When an unsaturated bond on a Si atom bonded to three O atoms, close to the interface of SiO$_2$ on Si$_{0.75}$Ge$_{0.25}$(110) strained to match Si (4.3 Å into the amorphous SiO2 from interface 2, total charge 0, reaction: Si-H + H′2 → Si-H′ + HH′) is calculated with RPBE (remark: one path at one site in one model; the same calculation in HSE06 missed its lab check), the ΔE$_{IS}$ relative to a lone neutral passivated DB and H$_2$ gas is 0.40 eV, the ΔE$_{TS}$ relative to a lone neutral passivated DB and H$_2$ gas is 2.87 eV and the final-state energy relative to the isolated neutral passivated site and gas-phase H$_2$ is 0.54 eV.